{"compound": "monoclinic HfO₂", "space_group": "P2₁/c", "system": "Ta-for-Hf substitution complexed with a Ba-for-Hf substitution, M_tot = 0 μ_B at q = -1, M_tot = 1 μ_B at q = -2", "method": "DD-r2SCAN", "mass-weighted displacement ΔQ between the charge states (-1/-2) [amu^½ Å]": 2.69, "largest displacement of an atom between the charge states (-1/-2) [Å]": 0.27}
{"compound": "O_i near the a-ZrO₂/a-Al₂O₃ interface", "system": "amorphous ZrO₂ layer, 3.2 Å away from interface 2, bonded to 2 oxygen when the charge is +2 and to 3 zirconium when it is -2", "method": "hybrid DFT (HSE06)", "remark": "one site in one model; this method missed its lab check; includes rebonding", "mass-weighted displacement ΔQ between the charge states (0/-2) [amu^½ Å]": 9.2}
{"compound": "alpha-Al₂O₃", "space_group": "R3̄c", "system": "Pt-for-Al substitution, M_tot = 1 μ_B at q = 0, M_tot = 2 μ_B at q = -1", "method": "hybrid DFT (HSE06)", "mass-weighted displacement ΔQ between the charge states (0/-1) [amu^½ Å]": 2.22, "largest displacement of an atom between the charge states (0/-1) [Å]": 0.15}
{"compound": "h-BN", "space_group": "P6₃/mmc", "system": "vacant B site, M_tot = 1 μ_B at q = 0, M_tot = 2 μ_B at q = -1", "method": "DD-r2SCAN", "remark": "may be a broken-symmetry spin state", "mass-weighted displacement ΔQ between the charge states (0/-1) [amu^½ Å]": 0.79, "largest displacement of an atom between the charge states (0/-1) [Å]": 0.10}
{"compound": "In substituting for Si near the a-SiO₂/a-InGaZnO₄ interface", "system": "2.1 Å deep in the a-SiO₂ layer measured from interface 2, bonded to 4 O", "method": "hybrid DFT (HSE06)", "remark": "one site in one model; includes a wider rearrangement of the stack; involves a charge at which the stack's own anions bond to each other; not converged with the cell's size; this method missed its lab check; includes rebonding", "mass-weighted displacement ΔQ between the charge states (+1/-1) [amu^½ Å]": 12.4}
{"compound": "rutile GeO₂", "space_group": "P4₂/mnm", "system": "Mo-for-Ge substitution, M_tot = 1 μ_B at q = +1, M_tot = 2 μ_B at q = 0", "method": "DFT (r2SCAN)", "mass-weighted displacement ΔQ between the charge states (+1/0) [amu^½ Å]": 0.82, "largest displacement of an atom between the charge states (+1/0) [Å]": 0.05}
{"compound": "alpha-quartz SiO2", "space_group": "P3221", "system": "Al on Si's site next to interstitial F, net spin 0 μB at charge 0 and 1 μB at charge -1", "method": "DD-r2SCAN", "remark": "the same atoms are lower as another defect", "mass-weighted displacement ΔQ between the charge states (0/-1) [amu^½ Å]": 10.32, "largest displacement of an atom between the charge states (0/-1) [Å]": 1.92}
{"compound": "GaN", "system": "Sc-for-Ga substitution complexed with a Be-for-Ga substitution, M_tot = 1 μ_B at q = 0, M_tot = 0 μ_B at q = -1", "method": "hybrid DFT (HSE06)", "mass-weighted displacement ΔQ between the charge states (0/-1) [amu^½ Å]": 2.84, "largest displacement of an atom between the charge states (0/-1) [Å]": 0.43}
{"compound": "diamond-cubic Ge", "space_group": "Fd-3m", "system": "C on Ge's site next to N on Ge's site, net spin 0 μB at charge -1 and 1 μB at charge -2, in a metastable form at charge -1", "method": "HISS", "remark": "it has rearranged away from the named sites; one charge is never the lowest (negative U)", "mass-weighted displacement ΔQ between the charge states (-1/-2) [amu^½ Å]": 3.11, "largest displacement of an atom between the charge states (-1/-2) [Å]": 0.15}
{"compound": "an O vacancy near the interface of SiO2 on the polar faces of 4H-SiC (model 3)", "system": "2.7 Å into the amorphous SiO2 from interface 1, the Si face, (0001), of 4H-SiC against SiO2, at a site bonded to 2 Si", "method": "hybrid DFT (HSE06)", "remark": "one site in one model; a metastable level; this method missed its lab check; includes rebonding", "mass-weighted displacement ΔQ between the charge states (+2/+1) [amu^½ Å]": 5.6}
{"compound": "HfZrO₄", "space_group": "Pc", "system": "C-for-O substitution, 2Hf+2Zr-coordinated O site (mean 2.19 Å), net spin polarization 1 μB in the +5 charge state and 0 μB in the +4 charge state", "method": "HISS", "remark": "it has rearranged away from the named sites; one charge is never the lowest (negative U); an unsure charge correction; a lower structure may be missing", "mass-weighted displacement ΔQ between the charge states (+5/+4) [amu^½ Å]": 2.33, "largest displacement of an atom between the charge states (+5/+4) [Å]": 0.20}
{"compound": "vacancy on the Ga site near the interface of HfO₂ and GaAs (110)", "system": "depth 1.1 Å into GaAs from interface 2 (bottom GaAs(110)/HfO₂ interface), bonded to 3 As and 1 O", "method": "hybrid DFT (HSE06)", "remark": "one site in one model; includes a wider rearrangement of the stack; the defect moves or rebonds away from this site; not converged with the cell's size; this method missed its lab check; includes rebonding", "mass-weighted displacement ΔQ between the charge states (-1/-3) [amu^½ Å]": 25.0}
{"compound": "interstitial H near the interface of HfO2/SiO2 on Si(001)", "system": "2.0 Å into the amorphous HfO2 from interface 3, the second interface of SiO2 with HfO2, bonded to 1 O at charge +1, bonded to 2 Hf at charge -1", "method": "hybrid DFT (HSE06)", "remark": "one site in one model; its depth differs with its charge; this method missed its lab check; includes rebonding", "mass-weighted displacement ΔQ between the charge states (+1/-1) [amu^½ Å]": 13.1}
{"compound": "near-interface O vacancy in GeO₂/Ge(111)", "system": "0.6 Å deep in the a-GeO₂ layer measured from interface 1, bonded to 2 Ge", "method": "hybrid DFT (HSE06)", "remark": "one site in one model; one charge is only metastable; not converged with the cell's size; this method missed its lab check; includes rebonding", "mass-weighted displacement ΔQ between the charge states (+2/0) [amu^½ Å]": 24.8}
{"compound": "AlN", "system": "P-for-N substitution, M_tot = 1 μ_B at q = +3, M_tot = 0 μ_B at q = +2", "method": "hybrid DFT (HSE06)", "remark": "the same atoms are lower as another defect", "mass-weighted displacement ΔQ between the charge states (+3/+2) [amu^½ Å]": 1.36, "largest displacement of an atom between the charge states (+3/+2) [Å]": 0.14}
{"compound": "vacant Si site near the interface between a SiO₂ overlayer and Si₀.₇₅Ge₀.₂₅(001) constrained to the in-plane lattice of Si", "system": "3.5 Å deep in Si₀.₇₅Ge₀.₂₅ from interface 1, site coordinated by 1 Ge and 3 Si", "method": "hybrid DFT (HSE06)", "remark": "one site in one model; one charge is only metastable; the defect moves or rebonds away from this site; a nearby site is lower; a lower state of another sort isn't counted; includes a wider rearrangement of the stack; this method missed its lab check; includes rebonding", "mass-weighted displacement ΔQ between the charge states (+2/0) [amu^½ Å]": 20.5}
{"compound": "wurtzite BeO", "space_group": "P63mc", "system": "B on Be's site, net spin 0 μB at charge -3 and 1 μB at charge -4, in a metastable form at charge -3", "method": "DD-r2SCAN", "remark": "the same atoms are lower as another defect; an unsure charge correction", "mass-weighted displacement ΔQ between the charge states (-3/-4) [amu^½ Å]": 2.11, "largest displacement of an atom between the charge states (-3/-4) [Å]": 0.53}
{"compound": "Si", "system": "Na in an interstitial position complexed with a substitutional C atom, M_tot = 0 μ_B at q = +1, M_tot = 1 μ_B at q = 0", "method": "HISS", "remark": "one charge is never the lowest (negative U); the pair isn't bound at some charges", "mass-weighted displacement ΔQ between the charge states (+1/0) [amu^½ Å]": 9.67, "largest displacement of an atom between the charge states (+1/0) [Å]": 1.37}
{"compound": "beta-Ga2O3", "space_group": "C2/m", "system": "Pb on Ga's site, on the Ga site with 6 O neighbours at a mean 2.00 Å, net spin 0 μB at charge +1 and 1 μB at charge 0", "method": "HISS", "remark": "one charge is never the lowest (negative U)", "mass-weighted displacement ΔQ between the charge states (+1/0) [amu^½ Å]": 2.47, "largest displacement of an atom between the charge states (+1/0) [Å]": 0.19}
{"compound": "CdTe", "system": "interstitial Te, M_tot = 1 μ_B at q = +1, M_tot = 0 μ_B at q = 0", "method": "DD-r2SCAN", "mass-weighted displacement ΔQ between the charge states (+1/0) [amu^½ Å]": 8.52, "largest displacement of an atom between the charge states (+1/0) [Å]": 0.29}
{"compound": "cubic ZnS", "system": "Au-for-Zn substitution, M_tot = 1 μ_B at q = 0, M_tot = 0 μ_B at q = -1", "method": "hybrid DFT (HSE06)", "mass-weighted displacement ΔQ between the charge states (0/-1) [amu^½ Å]": 4.79, "largest displacement of an atom between the charge states (0/-1) [Å]": 0.27}
{"compound": "rutile TiO₂", "system": "Hg-for-Ti substitution, M_tot = 0 μ_B at q = +2, M_tot = 1 μ_B at q = +1", "method": "DFT (r2SCAN)", "remark": "one charge is never the lowest (negative U); depends on the cell's size", "mass-weighted displacement ΔQ between the charge states (+2/+1) [amu^½ Å]": 1.50, "largest displacement of an atom between the charge states (+2/+1) [Å]": 0.11}
{"compound": "InGaZnO₄", "space_group": "P2/m", "system": "interstitial O complexed with interstitial O, ordered cation arrangement, net magnetization 1 μB (q = -1), 0 μB (q = -2)", "method": "HISS", "remark": "one charge is never the lowest (negative U); the pair isn't bound at some charges", "mass-weighted displacement ΔQ between the charge states (-1/-2) [amu^½ Å]": 3.02, "largest displacement of an atom between the charge states (-1/-2) [Å]": 0.24}
{"compound": "wurtzite ZnO", "space_group": "P63mc", "system": "F on O's site next to a vacancy of Zn, net spin 1 μB at charge 0 and 0 μB at charge -1", "method": "DD-r2SCAN", "mass-weighted displacement ΔQ between the charge states (0/-1) [amu^½ Å]": 2.65, "largest displacement of an atom between the charge states (0/-1) [Å]": 0.17}
{"compound": "GaAs", "system": "vacant As site complexed with a Sn-for-Ga substitution, M_tot = 0 μ_B at q = 0, M_tot = 1 μ_B at q = -1", "method": "HISS", "remark": "the same atoms are lower as another defect", "mass-weighted displacement ΔQ between the charge states (0/-1) [amu^½ Å]": 4.92, "largest displacement of an atom between the charge states (0/-1) [Å]": 0.54}
{"compound": "C", "space_group": "Fd-3m", "system": "Ge on C's site next to Mg on C's site, net spin 1 μB at charge +1 and 0 μB at charge 0", "method": "DFT (r2SCAN)", "remark": "it has rearranged away from the named sites", "mass-weighted displacement ΔQ between the charge states (+1/0) [amu^½ Å]": 0.21, "largest displacement of an atom between the charge states (+1/0) [Å]": 0.03}
{"compound": "cubic Y2O3", "space_group": "Ia-3", "system": "interstitial O, net spin 1 μB at charge -1 and 0 μB at charge -2", "method": "hybrid DFT (HSE06)", "remark": "one charge is never the lowest (negative U)", "mass-weighted displacement ΔQ between the charge states (-1/-2) [amu^½ Å]": 3.20, "largest displacement of an atom between the charge states (-1/-2) [Å]": 0.18}
{"compound": "As vacancy near the interface of pseudomorphic Al₀.₂₅Ga₀.₇₅As on GaAs(001)", "system": "7.8 Å deep in Al₀.₂₅Ga₀.₇₅As from interface 2, site coordinated by 1 Al and 3 Ga", "method": "hybrid DFT (HSE06)", "remark": "one site in one model; not converged with the cell's size; this method missed its lab check; includes rebonding", "mass-weighted displacement ΔQ between the charge states (-1/-3) [amu^½ Å]": 13.0}
{"compound": "H_i near the a-HfO₂/a-In₂O₃ interface", "system": "amorphous In₂O₃ layer, 0.9 Å away from interface 1, bonded to 1 oxygen when the charge is +1 and to 2 indium when it is -1", "method": "hybrid DFT (HSE06)", "remark": "one site in one model; one charge is only metastable; its depth differs with its charge; this method missed its lab check; includes rebonding", "mass-weighted displacement ΔQ between the charge states (+1/-1) [amu^½ Å]": 19.5}
{"compound": "baddeleyite (ZrO₂)", "system": "C in an interstitial position, N↑ − N↓ equivalent to 1 μB at q = -1 and 0 μB at q = -2, higher-lying local minimum at q = -2", "method": "DFT (r2SCAN)", "remark": "one charge is never the lowest (negative U)", "mass-weighted displacement ΔQ between the charge states (-1/-2) [amu^½ Å]": 2.17, "largest displacement of an atom between the charge states (-1/-2) [Å]": 0.15}
{"compound": "rutile SnO₂", "system": "Pd-for-Sn substitution, M_tot = 1 μ_B at q = +1, M_tot = 0 μ_B at q = 0", "method": "DD-r2SCAN", "mass-weighted displacement ΔQ between the charge states (+1/0) [amu^½ Å]": 2.71, "largest displacement of an atom between the charge states (+1/0) [Å]": 0.14}
{"compound": "sinoite (Si₂N₂O)", "system": "Sb-for-Si substitution, M_tot = 0 μ_B at q = -1, M_tot = 1 μ_B at q = -2", "method": "hybrid DFT (HSE06)", "remark": "one charge is never the lowest (negative U); the same atoms are lower as another defect", "mass-weighted displacement ΔQ between the charge states (-1/-2) [amu^½ Å]": 4.91, "largest displacement of an atom between the charge states (-1/-2) [Å]": 0.58}